low-density amorphous InGaZnO4 (5.24 g/cm³), Zn atom (bonded to 4 O at 1.93 to 2.02 Å) (the lower in coupling of 2 such), melt-quench model no. 8, without defects
functional: DFT-r2SCAN
remark: such values missed their lab check; a learned potential made the glass
QCC C_Q for Zn-67: -22.3 MHz
EFG asymmetry parameter η: 0.86